Computed values

We ran HSE06 on the Al_Zn defect (site 2 of 3) in Zn3S2Se (P2_1, No. 4) (1-in-12 replacement) and found that its theoretical maximum gap around the Fermi energy is 2.674 eV and its theoretical HOMO-LUMO energy gap ΔEHL is 0.000 eV.
We ran HSE06 on B2PSb (R3m, No. 160) and found that its theoretical maximum gap around the Fermi energy is 0.944 eV and its theoretical HOMO-LUMO energy gap ΔEHL is 0.944 eV.
When the neutral He_i defect in AlCaSiN3 (P2_1, No. 4) (supercell size: 36 atoms) is calculated with GW (G₀W₀@r2SCAN), the theoretical maximum gap around the Fermi energy is 5.314 eV and the theoretical HOMO-LUMO energy gap ΔEHL is 5.314 eV. Experimentally, undoped AlCaSiN3 (orthorhombic, Cmc21) has a band gap of 4.91 eV.
We ran r2SCAN0 on Zn substituting for In (next to 3 P and 1 Sb) in In2Al4P3Sb3 (P3m1) (1 in 8) and found that its theoretical maximum gap around the Fermi energy is 0.528 eV and its theoretical HOMO-LUMO energy gap ΔEHL is 0.000 eV.
When Nb substituting for Sn in SrSnTeO6 (P312) (1 in 6) is calculated with HSE06, the theoretical maximum gap around the Fermi energy is 3.497 eV, the theoretical HOMO-LUMO energy gap ΔEHL is 0.852 eV, the net spin magnetisation per cell is 1 μB and the largest local magnetic moment (spin contribution) is 0.623 μB.
We ran B3LYP on FeNbO4 (C2/m) (remark: not the ground state) and found that its theoretical maximum gap around the Fermi energy is 2.842 eV, its theoretical HOMO-LUMO energy gap ΔEHL is 2.842 eV and its largest local magnetic moment (spin contribution) is 4.082 μB. In experiments on FeNbO4 (phase not stated), the optical gap is 2.05 eV (indirect, photoelectrolysis quantum efficiency).
We ran r²SCAN on the In_Y defect in VYO4 (Cmcm, No. 63) (1-in-6 replacement) and found that its theoretical maximum gap around the Fermi energy is 3.754 eV and its theoretical HOMO-LUMO energy gap ΔEHL is 3.754 eV. Experiment gives undoped VYO4 (I41/amd) a band gap of 3.8 eV.
When the neutral Vac_O defect (next to 1 U) in a sheet of UB2O6 (supercell size: 27 atoms) is calculated with HISS (remark: doubtful), the theoretical maximum gap around the Fermi energy is 2.555 eV and the net spin magnetisation per cell is 2 μB.